With r2SCAN+rVV10, we obtain for RuO2(101) on top of trigonal La2O3(0001) (remark: this method failed a lab check: work of separation) a W_sep of 1.49 J/m2. Calculations on the Pd/InAs(001) metal-semiconductor junction with r2SCAN with HSE06 band edges (remark: this method failed a lab check: a barrier's change between two contacts on one III–V crystal; this method failed a lab check: a barrier's change between two nitrides or other such compounds on Si or Ge) yield an electron Schottky barrier of -0.324 eV and a hole Schottky barrier of 0.574 eV. Calculations on ScPd3(110) on top of Gd2O3(110) with r2SCAN+rVV10 (remark: this method failed a lab check: work of separation) yield a W_sep of 2.34 J/m2. Calculations on KF(100) with a TaRu(101) overlayer, lattice match 2 with r2SCAN+rVV10 with HSE06 band edges (remark: this method failed a lab check: a barrier's change between two metals on one substrate) yield an electron Schottky barrier of 1.34 eV and a hole Schottky barrier of 7.06 eV. With r2SCAN+rVV10 with HSE06 band edges, we obtain for a SnS2(0001)/BaSnF6(11-20) heterostructure a valence band offset E_v(film) − E_v(substrate) of 3.83 eV and a conduction band offset E_c(film) − E_c(substrate) of -1.64 eV. Calculations on a CuAlSe2(110)/YPtSb(110) heterostructure, lattice match 2 with r2SCAN+rVV10 with HSE06 band edges yield a valence band offset E_v(film) − E_v(substrate) of -1.11 eV and a conduction band offset E_c(film) − E_c(substrate) of 0.556 eV. With r2SCAN+rVV10 with HSE06 band edges, we obtain for a Ba5Sb4(100)/SrTiO3(100) heterostructure a valence band offset E_v(film) − E_v(substrate) of 3.19 eV and a conduction band offset E_c(film) − E_c(substrate) of 0.564 eV. With r2SCAN, we obtain for hexagonal GaTi3N2 [#194] a bulk modulus B_0 of 195 GPa. Calculations on Ca2Al2O5(010) on top of YAlO3(100) with r2SCAN+rVV10 yield a W_sep of 3.19 J/m2, a minimum interfacial distance of 1.75 Å and an interface dipole potential of 0.102 eV. With r2SCAN, we obtain for cubic MgWRh2 [#225] a net magnetization of 0.3 μB per atom. With r2SCAN+rVV10 with HSE06 band edges, we obtain for Pm-3m KTaO3(100) on I41/a SrZnF4(001) a valence band offset E_v(film) − E_v(substrate) of 3.46 eV and a conduction band offset E_c(film) − E_c(substrate) of -0.762 eV. Calculations on Ni2Si(100) on top of TaN(10-11) (P-6m2) with r2SCAN+rVV10 yield a W_sep of 4.62 J/m2, a minimum interfacial distance of 1.92 Å and a contact potential difference Φ(film) − Φ(substrate) of 0.204 eV. With r2SCAN+rVV10 with HSE06 band edges, we obtain for a ScTaO4(110)/Cs2S3(010) heterostructure a valence band offset E_v(film) − E_v(substrate) of -2.58 eV and a conduction band offset E_c(film) − E_c(substrate) of 0.795 eV. With r2SCAN+rVV10, we obtain for NaErS2(0001) on top of CuInS2(101) a W_sep of 0.269 J/m2, a minimum interfacial distance of 2.78 Å and an interface dipole potential of -1.32 eV. With r2SCAN+rVV10, we obtain for PdTe2(0001) on top of PtS(101) (remark: this method failed a lab check: work of separation) a W_sep of 0.839 J/m2. With r2SCAN+rVV10, we obtain for Fe3O4(111) on top of WB2(0001) a W_sep of 3.65 J/m2, a minimum interfacial distance of 2.03 Å and a contact potential difference Φ(film) − Φ(substrate) of 0.718 eV. With r2SCAN+rVV10, we obtain for Mg(0001) on top of CsCl(110) a minimum interfacial distance of 2.58 Å. Calculations on TmAu(100) on top of Cu(100), lattice match 4 with r2SCAN+rVV10 yield a W_sep of 3.19 J/m2, a minimum interfacial distance of 2.62 Å and a contact potential difference Φ(film) − Φ(substrate) of -0.0573 eV. Calculations on LaOBr on WSeTe with r2SCAN+rVV10 with HSE06 band edges (remark: this method failed a lab check: barrier for holes) yield a valence band offset E_v(bottom layer) − E_v(top layer) of 3.28 eV. With r2SCAN+rVV10, we obtain for 1L-InSe on a Cu(111) electrode an unrelaxed separation energy per unit area of 0.865 J/m2, an interlayer spacing at the contact of 2.30 Å, a contact work function of 4.71 eV and a sheet-induced vacuum level shift of -0.307 eV. With r2SCAN+rVV10, we obtain for Pnma BaI2(001) on Pnma YCrO3(110) a W_sep of 0.964 J/m2, a minimum interfacial distance of 2.44 Å and an interface dipole potential of 0.184 eV. Calculations on a WS2(0001)/CaMg2N2(0001) heterostructure, lattice match 2 with r2SCAN+rVV10 with HSE06 band edges yield a valence band offset E_v(film) − E_v(substrate) of -0.615 eV and a conduction band offset E_c(film) − E_c(substrate) of -2.42 eV. Calculations on Y2C(0001) on top of rhombohedral MoS2(0001) with r2SCAN+rVV10 yield a minimum interfacial distance of 2.68 Å and an interface dipole potential of -1.12 eV. Calculations on SrS(100) on top of LaOS(110), lattice match 2 with r2SCAN+rVV10 yield a W_sep of 0.573 J/m2, a minimum interfacial distance of 2.48 Å and an interface dipole potential of 0.416 eV. With r2SCAN+rVV10, we obtain for P63/mmc SrAgP(10-10) on F-43m SiGe(110) a W_sep of 1.23 J/m2, a minimum interfacial distance of 2.25 Å and an interface dipole potential of -1.44 eV. Calculations on Rb2PtS2(011) with a TiSe(10-10) overlayer with r2SCAN+rVV10 with HSE06 band edges (remark: this method failed a lab check: a barrier's change between two metals on one substrate) yield an electron Schottky barrier of 1.81 eV and a hole Schottky barrier of 0.600 eV. With r2SCAN+rVV10, we obtain for Y2SiO5(10-1) on top of InGaSb2(100) [zincblende (110)], lattice match 2 a W_sep of 0.740 J/m2, a minimum interfacial distance of 1.95 Å and an interface dipole potential of -0.877 eV. With r2SCAN+rVV10, we obtain for MoP(0001) on top of Sr3P2O8(0001) a minimum interfacial distance of 2.57 Å and an interface dipole potential of 3.62 eV. Calculations on PdSe2(001) on top of cubic CdSe(110) with r2SCAN+rVV10 yield a W_sep of 0.265 J/m2, a minimum interfacial distance of 3.08 Å and an interface dipole potential of -0.150 eV. Calculations on TmN(100) on top of AlN(10-10) with r2SCAN+rVV10 yield a W_sep of 1.64 J/m2, a minimum interfacial distance of 2.01 Å and an interface dipole potential of -1.43 eV. Calculations on CsPbF3(110) with a Ni3Ge(110) overlayer with r2SCAN+rVV10 with HSE06 band edges (remark: this method failed a lab check: a barrier's change between two metals on one substrate) yield an electron Schottky barrier of 1.17 eV and a hole Schottky barrier of 1.59 eV. Calculations on a BaSe3(100)/SiC(100) (F-43m) heterostructure, lattice match 2 with r2SCAN+rVV10 with HSE06 band edges yield a valence band offset E_v(film) − E_v(substrate) of 0.848 eV and a conduction band offset E_c(film) − E_c(substrate) of 0.482 eV.